{"formula": "monoclinic HfO2", "sg": "P21/c", "case": "C on O's site next to Sc on Hf's site, in its lowest form at each charge", "xc": "HSE06", "remark": "not checked against measurements", "hydrostatic strain-induced shift in formation energy for charge state q = +3 at ΔV/V = -1.5%, with EF at the valence band maximum [meV]": 69, "hydrostatic strain-induced shift in formation energy for charge state q = +3 at ΔV/V = +1.5%, with EF at the valence band maximum [meV]": -118, "formation energy at +2% (001) biaxial strain relative to the unstrained crystal, charge state +3, Fermi level at the valence band maximum [meV]": -276, "change in defect formation energy at -1% strain under uniaxial stress along [100], charge state +3, Fermi level at the VBM [meV]": -30, "change in defect formation energy at +1% strain under uniaxial stress along [100], charge state +3, Fermi level at the VBM [meV]": 13}
{"formula": "initially bare anatase TiO2(001), after replacing 7.0 O per nm² by S", "case": "1.28 nm² cell", "xc": "HSE06//r²SCAN+rVV10", "remark": "the starting surface has a lower form", "E_VBM − E_vac for the upper half of the slab [eV]": -7.55, "LUMO energy of the top half of the slab with respect to the vacuum level [eV]": -5.54}
{"formula": "platinum (Pt)", "sg": "Fm-3m, no. 225", "case": "(331) facet, vicinal to (111), no surface reconstruction", "xc": "LDA on rescaled PBEsol geometries", "remark": "not checked against measurements", "work function Φ [eV]": 5.77, "lab value": "work function 5.12 eV (single crystal, (331) face, field emission)"}
{"formula": "rhombohedral lanthanum aluminium oxide", "case": "diffusion of O-site S via O vacancies, path: the lowest for long-range travel, charge +2", "xc": "r²SCAN", "remark": "rough, as the host's stress is far from linear; a rival form or path lies close; an unconfirmed saddle; not checked against measurements", "lowest principal value of the elastic dipole difference, saddle point minus orientation-averaged ground state (positive = expansive) [eV]": -13.0, "intermediate principal value of the saddle-point elastic dipole tensor relative to the orientation-averaged ground state (positive = expansive) [eV]": 7.7, "highest principal value of the activation elastic dipole tensor (saddle point minus orientation-averaged ground state, positive for expansion) [eV]": 13.5}
{"formula": "In-Ga-O in the amorphous phase (In:Ga at. ratio 3:1)", "case": "In atom (bonded to 5 O; 3.48 Å from the defect) at interstitial H (charge +1; as a hydroxyl; nearest metals In at 2.7 Å, In at 2.7 Å, In at 2.8 Å, Ga at 3.1 Å and In at 3.5 Å)", "xc": "HSE06 on r²SCAN geometries", "remark": "such values missed their lab check, which had only other elements; a learned potential made the glass", "nuclear quadrupole interaction constant C_Q(¹¹⁵In) [MHz]": -182}
{"formula": "van der Waals bilayer of MoSSe in AbA BcB registry with the S sides of its two S-Mo-Se layers facing each other", "case": "at 8 GPa vertical pressure, sites listed from the bottom up, capitals for anions", "xc": "LDA", "remark": "not checked against measurements", "calculated band gap [eV]": 0.26}
{"formula": "InAlP₂:C (P-4m2, 12.5% of In sites, [C] = 1.4×10²¹ cm⁻³)", "case": "ordered alloy, charge-neutral dopants repeated periodically, cell at the pristine-host r2SCAN lattice, dopant site symmetry m (Cs), spin-orbit omitted", "xc": "LAK on r²SCAN geometries", "remark": "not checked against measurements; another form is close in energy, and other methods may prefer it", "calculated mean energy of the 2nd-lowest spin-majority impurity band within the band gap above the VB edge [eV]": 2.01, "calculated onset of the second-lowest majority-spin impurity band in the band gap above the VBM [eV]": 1.60, "calculated top of the second-lowest majority-spin impurity band in the band gap, measured from the valence-band maximum [eV]": 2.24, "occupation fraction of the 2nd-lowest majority-spin gap-state band [%]": 0.0, "on-site C contribution to the second-lowest majority-channel impurity band in the forbidden gap [%]": 13, "weight of the second-lowest majority-spin in-gap impurity band on the atoms neighboring C [%]": 31}
{"formula": "CH₂C(CH)N* dissociating to CH₂CCH* + N* on Al/Cu-terminated θ-CuAl₂(101)", "xc": "harmonic transition-state theory on r²SCAN+rVV10//rev-vdW-DF2", "remark": "the same calculation in rev-vdW-DF2 missed its lab check on barriers; the surface itself rearranges", "log10(k1/s⁻¹), forward step, T = 200 °C": 3.6, "log10(k1/s⁻¹), forward step, T = 300 °C": 5.5, "log10(k1/s⁻¹), forward step, T = 400 °C": 6.8, "log10 of the reverse rate constant in s⁻¹ at 300 °C, per site at unit coverages": 4.7}